formula  symmetry  case  theory  remark  result  experiment
CsNaO3Ti  Cmcm  -  HSE06 hybrid DFT  -  calculated band-gap energy 5.16 eV  -
Fe6RhSi(102) surface  P4/mmm  -  r2SCAN meta-GGA  -  E_surf 2.36 J m⁻²  -
potassium silanide  Pnma  -  HSE06+D3  -  calculated band-gap energy 3.00 eV  -
Nb5Ti2  C2/m  spin-orbit: if heavy  r2SCAN meta-GGA  -  r2SCAN resistivity of a square wire of width 8 nm at 300 K, including any spin-orbit correction 65.2 μΩ cm  -
AlAsGa2Se3(001) surface  Cm  -  r2SCAN meta-GGA  may be polar  E_surf 0.55 J m⁻²  -
Li2ZrWO6  R3  (11-26) surface  r2SCAN meta-GGA  -  E_surf 1.36 J m⁻²  -
strontium orthostannate  Cmce  -  HSE06 hybrid DFT  -  ΔHf -2.43 eV per atom  -
olivine-type cadmium orthogermanate  -  -  HSE06 hybrid DFT  -  calculated band-gap energy 2.80 eV  band gap = 3.15 eV (indirect)
Ca2Ga7Pd(110) surface  P-4m2  -  r2SCAN meta-GGA  -  E_surf 0.89 J m⁻²  -
Al3LiY4  I4/mmm  -  r²SCAN, for the best-conducting or the mean polarisation  above a zero of ε1 at 0.57 eV that is too damped to count  lowest plasmon energy for the most conductive or the average polarisation 13.08 eV  -
InTe5  Cm  -  r²SCAN+rVV10, for the best-conducting or the mean polarisation  above a zero of ε1 at 0.78 eV that is too damped to count  lowest plasmon energy for the most conductive or the average polarisation 16.67 eV  -
AsPSiZn  I2_12_12_1  -  r2SCAN meta-GGA  -  r2SCAN-calculated ε_inf 10.15  -